Within DFT (r2SCAN), ScCdSn [Cmmm, #65] is found to have a volume-normalised absorption cross-section of a small spherical particle in water over 400–700 nm of 13 μm²/μm³ and a volume-normalised absorption cross-section of a small spherical particle in water over 700–1350 nm of 4.4 μm²/μm³.